| Crystal | Space group | System | Theory | Remark | Electron-wind coefficient K = Z*_wind ρ for current along the jump (negative for a push along the electron flow) [uOhm cm] |
|---|---|---|---|---|---|
| NiSi | Pnma | jump of one host Si atom into a neighboring Si vacancy, 2.64 Å jump with fractional vector -0.36, -0.5, -0.17 | LAK + a wind-force scattering model | the same calculation in r2SCAN missed its lab check; its sign is often wrong in transition metals | -83 |